Calculated properties

Calculations on tetragonal Ta2Ni9Ga (space group P4/mmm) with r2SCAN yield a density of states at the Fermi level of 0.56 per eV per atom.
With r2SCAN, we obtain for monoclinic YAu3Al (space group P21/m) a density of states at the Fermi level of 0.34 per eV per atom.
With r2SCAN, we obtain for orthorhombic CaLaNi2 (space group Amm2) a density of states at the Fermi level of 0.71 per eV per atom.
With r2SCAN, we obtain for monoclinic ordered W0.75Mo0.25 (space group P2/m) a density of states at the Fermi level of 0.42 per eV per atom.